HfSiO4 (I41/amd), P on Si's site next to Ti on Hf's site, charge +1, atom: Ti with 8 O at 2.01 to 2.43 Å, part of the defect
functional: r2SCAN ΔSCF
remark: such values missed their lab check, which had only other elements
core-level Ti 2p binding-energy shift (relative to Ti on Hf's site at charge 0): 0.43 eV
initial-state part of the Ti 2p shift (relative to Ti on Hf's site at charge 0): 0.41 eV
final-state (screening) part of the Ti 2p shift (relative to Ti on Hf's site at charge 0): 0.02 eV

amorphous ZrO2 film with TiN(001) top and bottom electrodes and 5.2 × 10¹⁴ cm⁻² of extra oxygen, Ti atom (bonded to 6 N at 1.78 to 2.40 Å; bonded to the added N; in the electrode's outer plane) at N on O's site (2.0 Å into the amorphous ZrO2 from the electrode's outer plane) in a stack
functional: PBEsol ΔSCF on r2SCAN geometries
remark: atoms' shifts narrowly missed their lab check; one small model of the interface
core-level Ti 2p binding-energy shift (relative to the same atom without the defect): -0.43 eV
initial-state part of the Ti 2p shift (relative to the same atom without the defect): -0.84 eV
final-state (screening) part of the Ti 2p shift (relative to the same atom without the defect): 0.41 eV

antiferrodistortive SrTiO3, Hg substituting for Ti (HgTi), charge -2, atom: Ti with 6 O at 1.80 to 2.03 Å, 3.9 Å from the defect
functional: r2SCAN ΔSCF
remark: such values missed their lab check, which had only other elements
core-level Ti 2p binding-energy shift (relative to the perfect crystal): -0.34 eV
initial-state part of the Ti 2p shift (relative to the perfect crystal): -0.37 eV
final-state (screening) part of the Ti 2p shift (relative to the perfect crystal): 0.03 eV

β-Si3N4 (P6_3/m), Ti substituting for Si adjacent to Al substituting for Si (TiSi–AlSi), charge -1, atom: Ti with 4 N at 1.83 to 1.90 Å, part of the defect
functional: PBEsol ΔSCF on r2SCAN geometries
remark: such values missed their lab check, which had only other elements
core-level Ti 2p binding-energy shift (relative to Ti on Si's site at charge 0): -0.66 eV

monoclinic HfO2(010) between TiN(001) electrodes, Ti atom (bonded to 4 N at 2.02 to 2.10 Å and 1 O at 2.35 Å; 2.2 Å from the defect's centre; in the electrode's outer plane) at an N vacancy (in the electrode's outer plane) in a stack
functional: r2SCAN ΔSCF
remark: atoms' shifts narrowly missed their lab check; one small model of the interface; the stack has a lower, rebuilt form
core-level Ti 2p binding-energy shift (relative to the same atom without the defect): -0.28 eV

wurtzite AlN, Y substituting for Al adjacent to Ti substituting for Al (YAl–TiAl), charge +1, atom: Ti with 4 N at 1.88 to 1.96 Å, part of the defect
functional: PBEsol ΔSCF on r2SCAN geometries
remark: such values missed their lab check, which had only other elements
core-level Ti 2p binding-energy shift (relative to Ti on Al's site at charge +1): -0.18 eV

metal-insulator-metal stack (monoclinic HfO2(001), Ti3AlC(001) electrodes), Ti atom (bonded to 2 C at 2.12 to 2.17 Å, 1 O at 2.13 Å and 2 Al at 2.78 to 2.92 Å; bonded to the added C; in the electrode's outer plane) at interstitial C (0.5 Å outside the electrode's outer plane) in a stack
functional: LAK ΔSCF on r2SCAN geometries
remark: atoms' shifts narrowly missed their lab check; one small model of the interface; the stack's own moments are left out
core-level Ti 2p binding-energy shift (relative to the same atom without the defect): 0.04 eV